Simulation summary

1. beta-trisilicon tetranitride, Ti–H defect pair (Ti_Si–H_i), charge -2, Cs symmetry, local vibrational mode: the 6th highest of 7, mostly of atoms other than the defect's H, in a phonon gap: DFT-r2SCAN squared amplitude of the normalized mass-weighted eigenvector on a nearby Si atom (larger value of 2 such atoms) 0.04, fractional contribution of a nearby silicon atom to the kinetic energy of the mode (lesser of 2 such contributions) 0.04
2. Si(001)-2×1 surface without adsorbates, band of the symmetric Si-H stretch of SiH3 bonded to Si (one mode per cell) at the reacting site after the step SiH4(g) → SiH3* + H* (at the two atoms of one dimer (bare Si and bare Si)), 2.4 nm² surface cell: DFT-PBEsol (remark: the product may have lower forms) avg. bond length (stretching bonds) 1.500 angstrom
3. cyclo[CH(O)CHCH2CH2CHCH]* → cyclo[CH(O)CHCH2CHCHCH]* + H* on Ir(211): harmonic transition-state theory on r2SCAN+rVV10//rev-vdW-DF2 (remark: the same calculation in rev-vdW-DF2 missed its lab check on barriers) 200 °C forward rate constant, log10(k/s⁻¹) 12.5, 300 °C forward rate constant, log10(k/s⁻¹) 12.5, 400 °C forward rate constant, log10(k/s⁻¹) 12.6, 300 °C reverse rate constant per site at unit coverages, log10(k/s⁻¹) 3.7
4. monoclinic indium gallium zinc oxide (InGaZnO4) (P2/m, No. 10), Hf–vacancy defect pair (HfIn–VIn), Ga and Zn ordered in rows, charge -1, spin 1/2, on the In site with 6 O at a mean 2.19 Å and the In site with 6 O at a mean 2.19 Å, about C1 symmetry, nucleus: Hf with 6 O at 1.96 to 2.25 Å, part of the defect, 5.24 Å from the atom with the most spin: DFT-HSE06 (remark: the isotropic part lacks core polarization) smallest-magnitude principal value of the ¹⁷⁷Hf hyperfine tensor -0.04 MHz, principal component of A(¹⁷⁷Hf) with the second-largest magnitude -0.11 MHz, largest-magnitude principal value of the ¹⁷⁷Hf hyperfine tensor -0.12 MHz
5. Mo(110) with 0.9 F/nm² on the terrace, etch step *MoOF3 + *F → MoOF4(g) (the Mo is an adatom, and takes F from the terrace), 1.12 nm² supercell: r2SCAN+rVV10 (remark: other bonds change too) ΔZPE‡ 0.01 eV, zero-point correction to the reaction energy to the separated products 0.03 eV
6. balanced reaction RuCl4(g) + 4 Al(CH3)3(g) ⟶ Ru(s) + 4 CH3(g) + 4 Al(CH3)2Cl(g): RPBE//rev-vdW-DF2 (remark: this method missed its lab check, putting depositions too far uphill) reaction energy from total electronic energies 0.34 eV, ΔG_rxn (200 °C, each gas at 1 bar) -1.97 eV, ΔG_rxn (300 °C, each gas at 1 bar) -2.38 eV, ΔG_rxn (400 °C, each gas at 1 bar) -2.79 eV
7. acetic acid adsorbed on clean Ti(0001), coverage 0.84 per nm², reacted: split into C2H3O (on Ti) and OH (on Ti), 1 C-O bond opened: rev-vdW-DF2 (remark: the same calculation in r2SCAN+rVV10 missed its lab check; the program warned about an electronic state; other products may be lower) ΔE_ads, reactive, from the gas phase (exothermic < 0) -6.09 eV
8. the gas-phase dissociation SnEt2Cl⁺ → SnEtCl⁺ + C2H5: ωB97M-V//ωB97X-D3(BJ) (remark: not checked against measurements) dissociation energy D_0 2.61 eV
9. the gas-phase dissociative ionization e⁻ + tBuOH → (CH3)2COH⁺ + CH3 + 2 e⁻, parent molecule: tert-butanol: ωB97M-V//ωB97X-D3(BJ) thermochemical onset at 0 K 9.66 eV
10. Ga on W's site in free-standing monolayer 2H-WS2: DFT-HSE06 (remark: such sites, shapes and spins missed their lab check) separation between the Ga atom and its closest neighbour, S, for q = +1 2.42 angstrom, net Bader charge of Ga in the +1 charge state 1.35 e, separation between the Ga atom and its closest neighbour, S, for q = 0 2.44 angstrom, net Bader charge of Ga in the 0 charge state 1.37 e, separation between the Ga atom and its closest neighbour, S, for q = -1 2.41 angstrom, net Bader charge of Ga in the -1 charge state 1.39 e
11. the gas-phase reaction TiCp(NMe2)3 + H2 → TiH(NMe2)3 + CpH: CCSD(T)//PBE0-D3(BJ) (remark: not checked against measurements) heat of reaction at 298 K (ΔH, negative if exothermic) 153.9 kJ mol⁻¹
12. tetragonal lead(II) titanate (P4mm, No. 99), Mg-for-Ti substitution (MgTi), growth conditions chosen to minimise the dopant's formation energy, chemical potentials of -4.88 eV (Mg) and -8.05 eV (Ti) referenced to the elements: r2SCAN with HSE06 band edges (remark: not checked against measurements) formation energy (charge -2, Fermi level at VBM) 2.77 eV, formation energy (E_F = E_g/2) -0.28 eV
13. oxidation of the Si-Si bond in the silicon cluster model Si(SiH3)2(OH)-SiH3 by Br2 in aqueous solution, 3 additional explicit water molecules, 1 M etchant, single-step oxidation: ωB97M-V/SMD//B3LYP-D4 (remark: this method missed its lab check; a structure keeps a stray imaginary mode) electronic energy of the entrance-channel complex relative to the separated-reactant asymptote -31.4 kJ mol⁻¹
14. orthorhombic Al2 Fe3 Si4 (Cmcm, No. 63), r2SCAN-optimized geometry with lattice parameters a < c < b: HSE06 + Boltzmann transport with a constant mean free path (remark: the same calculation in r2SCAN missed its lab check; so anisotropic that a polycrystal's value can lie far from the mean; numerically unsure, as it hardly conducts in one direction) apparent carrier density 1/(e·abs(⟨R_H⟩)) at 295 K 0.231 ×10²² cm⁻³
15. amorphous In-Ga-Zn oxide (In:Ga:Zn = 1:3:6), O atom (bonded to 2 Ga and 1 Zn at 1.82 to 2.01 Å), defect-free, quenched sample 3: HSE06 on r2SCAN geometries (remark: such values missed their lab check; a learned potential made the glass) ¹⁷O quadrupole coupling constant (C_Q) 4.97 MHz
16. bare bixbyite In2O3(111) surface, reaction In* + 3 HCl(g) + pyridine(g) → In vacancy holding 3 H + InCl3(py)(g) (py = pyridine) at a top In atom (originally bonded to 5 O), 1.78 nm² supercell: RPBE//r2SCAN+rVV10 (remark: not checked against measurements; the last uptake includes an O atom's return to its site) overall reaction energy per atom removed -2.51 eV
17. silylating agent trimethylchlorosilane adsorbed on unpassivated platinum (111), adsorbed without dissociation, 0.94/nm²: r2SCAN+rVV10 (remark: at best metastable, as a reacted form is lower in r2SCAN+rVV10) Bader net charge on the adsorbed molecule or its fragments 0.11 e, Φ(with adsorbate) − Φ(without adsorbate) -1.20 eV
18. uncovered TiN(100) vs. amorphous Si3N4 functionalized with NH2 at 4.3/nm² and NH at 4.3/nm², initial uptake of RuO4 after the inhibitor butylamine (100 Pa; a layer with a one-molecule gap in each cell wherever it stays), partial pressure of the precursor: 10 Pa: transition-state theory on r2SCAN+rVV10 (no better than guessing on published processes) (remark: this method missed its lab check on sticking probabilities; first steps on ideal surfaces, not a film's selectivity; one patch of a glass that a learned potential made; the slab has a lower form; this approach missed its lab check on selectivity; uptake on Si3N4 is rough; uptake on TiN(100) is rough) log₁₀ of the uptake-rate ratio of TiN(100) to Si3N4 at 250 °C 4.4
19. one Ti atom on free-standing pristine monolayer h-BN, at 2% biaxial tension: RPBE on r2SCAN+rVV10 geometries (remark: not checked against measurements; assumes that the spin changes freely) permeation barrier across the sheet, referenced to the landing site 4.58 eV
20. single Al_Co defect in the first atomic layer of CoSi2(110) (Co/Si termination): rev-vdW-DF2 Δz of Al from the topmost clean-surface atoms (positive outward) 0.55 angstrom, off-site displacement of Al 0.55 angstrom, Al–Si NN distance 2.59 angstrom, Bader charge on Al 1.23 e, maximum relaxation distance of any host atom 0.28 angstrom
21. diamond-cubic germanium, substitutional Ba impurity (BaGe): DFT-r2SCAN net atomic charge of Ba from Bader analysis, defect charge state 0 1.15 e, net atomic charge of Ba from Bader analysis, defect charge state -1 1.18 e, net atomic charge of Ba from Bader analysis, defect charge state -2 1.19 e
22. the reaction H2* → 2 H* on Rh(111) precovered with 2.0 CH2CHCH2 per nm², 1.01 nm² cell: RPBE//rev-vdW-DF2 (remark: not checked against measurements; it may split as it lands) reaction energy E_rxn, non-interacting separate adsorbates -0.58 eV
23. trigonal Hg7 Rb2 (P-3m1, No. 164), after r2SCAN structural relaxation: LAK ρλ along the a axis at constant λ 33.0 ×10⁻¹⁶ Ω m², ρλ along the c axis at constant λ 29.4 ×10⁻¹⁶ Ω m², product of bulk resistivity and electron mean free path ρ_0λ (constant λ, conductivity averaged over directions) 31.7 ×10⁻¹⁶ Ω m²
24. tetragonal Hf9 Ni11 (I4/m, No. 87), after r2SCAN structural relaxation: PBEsol + Boltzmann transport with a constant mean free path (remark: not checked against measurements) orbital contribution to the transverse MR ratio (3-axis avg., B·λ = 100 T·nm) 4.7 %, orbital contribution to the transverse MR ratio (3-axis avg., B·λ = 1000 T·nm) 110 %, orbital contribution to the longitudinal magnetoresistance at Bλ = 100 T nm, averaged over x, y and z 2.4 %, orbital contribution to the longitudinal magnetoresistance at Bλ = 1000 T nm, averaged over x, y and z 35 %